Computed values

* ZrVB2 (P4/mmm), on the lattice of ZrVC2: DFT-r2SCAN electrical resistivity at 300 K 7.0 μΩ cm
* AlB2-type yttrium disilicide: MS2 near-Fermi-level density of states (DOS, window half-width ≈ 0.2 eV) 0.570 states/eV per atom, average electron speed at the Fermi level 7.140 10⁵ m/s
* Zn3Hf (Fm-3m): PET-OMat-S (machine-learned potential) atomic volume 16.3 Å3/atom
* hcp Ag (P63/mmc): EAM (force field) (remark: without LO-TO splitting) top zone-centre optical mode 172 cm-1
* ZnKAs (P6_3/mmc): PET-OMAD-S (machine-learned potential) Hill-averaged shear modulus GH 23.06 GPa, VRH-averaged elastic modulus E 57.04 GPa, elastic constant C11 100.6 GPa, elastic constant C12 32.25 GPa, elastic constant C13 12.29 GPa, elastic constant C33 44.06 GPa
* carbon (C) (R-3m), biaxially strained by +2.4% in the (0001) plane: rev-vdW-DF2 elastic strain energy 35.23 meV atom⁻¹, mean in-plane normal stress in the tension-positive convention 25.92 GPa
* InBa2SbO6 (Fm-3m): DFT-PBEsol ΔHf -2.28 eV atom⁻¹
* Ca3GeN (Pm-3m): PW91 ν (Hill average) 0.220, vL (polycrystal) 5.983 km s⁻¹, speed of sound (shear waves, polycrystal) 3.586 km s⁻¹, Debye temperature derived from elastic moduli 419.3 K